compound & symmetry & method & result \\
\hline
Mg2AuGa & P4/mmm & r²SCAN & minimum magnesium–gold bond distance d_min 2.83 Å; minimum magnesium–gallium bond distance d_min 2.89 Å \\
orthorhombic Sc11Ag4Zn9 & #65 & r²SCAN & DOS(EF) 0.72 per eV per atom \\
monoclinic Rb3Sr2PaO6 & #12 & r2SCAN shifted to the HSE06 gap & photon energy at which the direct absorption coefficient reaches 1 μm⁻¹ 5.11 eV; theoretical energy difference ΔE (absorption onset minus band gap) 0.10 eV; photon energy at which the direct absorption coefficient reaches 10 μm⁻¹ 5.92 eV; direct-transition absorption coefficient α(589 nm) 0.00 per μm; ideal solar cell efficiency for a 0.5 μm thick absorber with direct absorption only 0.0 % \\
tetragonal SrRh2InGe & #129 & r²SCAN & N_4d(EF) of Sr in states/(eV·Sr atom) 0.25; N_4d(EF) of Rh in states/(eV·Rh atom) 0.39; N_5s(EF) of In in states/(eV·In atom) 0.073; N_5p(EF) of In in states/(eV·In atom) 0.41; N_4s(EF) of Ge in states/(eV·Ge atom) 0.045; N_4p(EF) of Ge in states/(eV·Ge atom) 0.26 \\